- RuCl(CO)2* → Ru(CO)2* + Cl* on Ru(0001): harmonic transition-state theory on optB88-vdW//rev-vdW-DF2 (remark: the same calculation in rev-vdW-DF2 missed its lab check on barriers; a ligand is bound by another atom than usual) log10 of the backward rate constant in s⁻¹ (300 °C, per site at unit coverages) 9.5